HSE06 gives vacancy-assisted diffusion of substitutional magnesium on indium sites in bixbyite In2O3 (path: the lowest for long-range travel, charge -4) (remark: the pair may not be bound; a rival form or path lies close; not checked against measurements) a lowest principal value of the elastic dipole difference, saddle point minus orientation-averaged ground state (positive = expansive) of -2.9 eV, a ΔP2 (ΔP1 ≤ ΔP2 ≤ ΔP3), principal values of the saddle-point elastic dipole minus the orientation-averaged ground-state dipole, positive = expansive of 1.6 eV and a largest principal value of the saddle-point elastic dipole tensor relative to the orientationally averaged ground-state dipole tensor (positive for lattice expansion) of 13.2 eV.